Calculated properties

| Formula | Symmetry | System | Functional | Surface energy [J/m2] |
|---|---|---|---|---|
| PbCdS2 | R-3m | (10-10) surface, 4.6 Å film | PBEsol | 0.39 |